Computed values

At the hybrid DFT (HSE06) level, Ag16 B8 Ga8 S1 Se31 in P1 shows a calculated VBM–CBM gap of 1.94 eV.

According to DFT (r2SCAN), Be1 Hg7 S16 Sr8 in P1̄ has a calculated VBM–CBM gap of 2.62 eV.